Calculated properties

Compound & Space group & Functional & Computed E$_{g}$ (GLLB-SC) [eV] \\
\hline
monoclinic CdMg$_{2}$Te$_{3}$ & Cc & GLLB-SC & 3.32 \\
tetragonal O$_{4}$Pb$_{2}$Sn & P4$_{2}$/mbc & GLLB-SC & 3.90 \\